Simulation summary

Formula & Symmetry & Theory & Result \\
\hline
Zr$_{2}$Te$_{3}$ & #11 & r²SCAN+rVV10 & volume-normalised absorption cross-section of a small spherical particle in water over 400–700 nm 14 μm²/μm³; volume-normalised absorption cross-section of a small spherical particle in water over 700–1350 nm 8.2 μm²/μm³ \\
YbOsB$_{2}$ & #62 & r2SCAN meta-GGA & average net Bader charge per Yb atom 1.44 e; average net Bader charge per Os atom -0.46 e; average net Bader charge per B atom -0.49 e \\
Ce6BO6N3 & P21 & r2SCAN meta-GGA & ΔE$_{f}$ -2.9 eV per atom \\
Sc$_{3}$Ru$_{2}$PdGa$_{3}$ & #189 & r2SCAN meta-GGA & intraband plasma frequency 3.55 eV; Fermi velocity v$_{F}$ (rms) 3.63 ×10⁵ m/s; ρ$_{0λ}$ product 16.0 ×10⁻¹⁶ Ω m²; min. plasma freq. 2.91 eV; max. plasma freq. 4.57 eV; ρλ product along the best axis 10.2 ×10⁻¹⁶ Ω m² \\
Li3CrPu2S6 & C2/m & r2SCAN meta-GGA & centroid of the occupied S 3p PDOS (E$_{VBM}$ = 0) -3.14 eV \\
Li$_{2}$Mg$_{2}$RhPdZn$_{2}$ & #115 & r2SCAN meta-GGA & Zn NQCC (absolute value) 5.33 MHz; highest-frequency Zn NQR line 1.44 MHz \\
Tm$_{2}$O$_{2}$Se (thulium oxyselenide) & #164 & r2SCAN meta-GGA & closest Tm–O contact distance 2.23 Å; closest Tm–Se contact distance 2.92 Å \\
Ba2GeBr6 & P21/c & r²SCAN+rVV10 shifted to the HSE06 gap & n(0) 2.04; optical dielectric constant 4.15; real part of the complex refractive index at 589 nm 2.11; long-wavelength birefringence 0.041; birefringence Δn at 589 nm 0.045; Abbe value 19 \\
Na4Co3PaO8 & C2/m & r²SCAN+U & Co 3d orbital occupancy per atom 7.1; centroid of the occupied Co 3d PDOS (E$_{VBM}$ = 0) -3.50 eV; Pa 6d orbital occupancy per atom 1.7; centroid of the occupied Pa 6d PDOS (E$_{VBM}$ = 0) -4.12 eV; Pa 5f orbital occupancy per atom 1.6; centroid of the occupied Pa 5f PDOS (E$_{VBM}$ = 0) -2.27 eV \\
K$_{3}$Ra$_{2}$UO$_{6}$ & #12 & r²SCAN+U & O 2p orbital occupancy per atom 5.1; centroid of the occupied O 2p PDOS (E$_{VBM}$ = 0) -2.46 eV \\
Rb$_{2}$AuBi & #63 & r²SCAN+rVV10 & average net Bader charge per Rb atom 0.73 e; average net Bader charge per Au atom -0.71 e; average net Bader charge per Bi atom -0.75 e \\
La$_{3}$Cu$_{3}$Al$_{8}$ & #71 & r2SCAN meta-GGA & unscreened Drude ħω_p 2.85 eV; minimum unscreened plasma energy over polarizations 2.20 eV; first (lowest) plasmon energy 13.28 eV; −ε$_{1}$/ε$_{2}$ at 633 nm 0.01; solar-weighted absorptance of an optically thick sample 40 %; VLT (10 nm film) 16 % \\
CH$_{3}$NdO$_{7}$S & #78 & r²SCAN+rVV10 & shear modulus μ 26.9 GPa; Young's modulus 67.5 GPa; Poisson ratio 0.26; crystal density 3.68 g cm⁻³; bulk modulus 45.5 GPa; elastic anisotropy (universal index) 1.2 \\
CaInPuCl6 & P-31c & r²SCAN+U & ΔE$_{hull}$ 32 meV atom⁻¹; crystal density 3.41 g cm⁻³ \\
Ra2OBrF & P3m1 & r²SCAN+rVV10 & hole effective mass in the ab plane 6.7 mₑ; hole effective mass along c 11 mₑ \\
Sc$_{5}$HfGa$_{3}$ & #193 & r2SCAN meta-GGA & net magnetization 0.20 T; spin polarization at the Fermi level 49 % \\